Simulation summary

Al3AsSb2 [I-4m2]
functional: DFT (LDA)
hole effective mass (harmonic mean over directions): 0.171 m₀

AuCuS [Cmcm]
functional: hybrid DFT (HSE06)
average volume per atom: 19.3 A^3/atom

Cd2SiO4 [Pbam]
functional: hybrid DFT (HSE06)
ρ_calc: 7.000 g/cm³
average nearest-neighbor distance ⟨dNN⟩: 1.933 Å
lattice parameter a: 5.411 Å
lattice parameter b: 9.561 Å
lattice parameter c: 2.906 Å
avg. distance from Si to its 6 NNs: 1.839 Å

CaSc2Ni3 [P4/mmm]
functional: optB88-vdW
remark: doubtful: it includes the strain energy of another functional's geometry
E_f: -0.45 eV atom⁻¹

Ca2HfZrSbP3 [Pm], (001) biaxial strain, ε = -1%
functional: DFT-PBEsol
lowest ω_opt(Γ) (< 0 if imaginary): 82.21 cm-1

YRuIrGa2 [I-4m2]
functional: PET-OMat-S (machine-learned potential)
remark: without LO-TO splitting
maximum zone-center phonon frequency (no LO-TO splitting): 270 cm-1

Ga2Al2Te3O3 [Cm]
functional: rVV10
first-shell ⟨d⟩ at the O site: 1.945 Å

KAg2Cl3 [Immm]
functional: DFT-PBEsol
remark: without LO-TO splitting
maximum zone-center phonon frequency (no LO-TO splitting): 237 cm-1

Pb3Ge5 [Amm2], (010) biaxial strain, ε = +1.5%
functional: PET-OMat-S (machine-learned potential)
remark: doubtful: it relaxed to a cell whose proportions differ from the given one's by over 8%; without LO-TO splitting
maximum zone-center phonon frequency (no LO-TO splitting): 243 cm-1

Cs2AgRhF6 [Fm-3m]
functional: SevenNet-0 (machine-learned potential)
lowest ω_opt(Γ) (< 0 if imaginary): 61.94 cm-1

HfIr2Si2 [I4/mmm]
functional: optB88-vdW
near-Fermi-level density of states (DOS, window half-width ≈ 0.2 eV): 0.328 states/eV per atom

SO2Cl2 [Fdd2]
functional: DD-r2SCANH
calculated minimum vertical band gap: 8.011 eV